DFT results

Formula	Space group	System	Theory	Result
RhAl₃	No. 123	-	DFT-LDA	density of states within about 0.2 eV of the Fermi level 0.398 states/eV per atom; mean Fermi velocity 7.205 10⁵ m/s
LiPd₂Sn	No. 225	(110) face, 4.4 Å slab	DFT (PBEsol)	density of states within about 0.2 eV of the Fermi level 0.434 states/eV per atom
LaNi₂SiGe	No. 107	(110) face, 8.2 Å slab	DFT (PBEsol)	density of states within about 0.2 eV of the Fermi level 0.678 states/eV per atom
VO₂(R)	-	-	DFT (PBE)	density of states within about 0.2 eV of the Fermi level 0.465 states/eV per atom; spin polarisation near the Fermi level 97.70 %; largest spin moment on one atom 1.180 μB
2H-LaBr₂	No. 194	sheet, thickness of 2 layers	DFT (PBEsol)	density of states within about 0.2 eV of the Fermi level 1.460 states/eV per atom
TiNbN₂	No. 187	(112̄0) face, 5.9 Å slab	DFT (PBE)	density of states within about 0.2 eV of the Fermi level 0.509 states/eV per atom; spin polarisation near the Fermi level 26.80 %; largest spin moment on one atom 0.273 μB
CaGe	-	(001) film, thickness: approx. 8 Å	r2SCAN meta-GGA	density of states within about 0.2 eV of the Fermi level 0.423 states/eV per atom
tetragonal LaC₂	No. 139	(110) face, 16.5 Å slab	optB88-vdW	density of states within about 0.2 eV of the Fermi level 0.338 states/eV per atom
Ta₂VCN₂	No. 38	(010) face, 13.6 Å slab	DFT (PBE)	density of states within about 0.2 eV of the Fermi level 0.589 states/eV per atom
LaRhGe₃	No. 107	(100) face, 6.6 Å slab	r2SCAN meta-GGA	density of states within about 0.2 eV of the Fermi level 0.333 states/eV per atom
NaPtInPb	No. 216	(110) face, 7.3 Å slab	DFT (PBE)	density of states within about 0.2 eV of the Fermi level 0.486 states/eV per atom
B20 MnSi	-	(001) face, 6.7 Å slab	DFT-LDA	density of states within about 0.2 eV of the Fermi level 0.666 states/eV per atom; spin polarisation near the Fermi level -34.38 %; largest spin moment on one atom 2.765 μB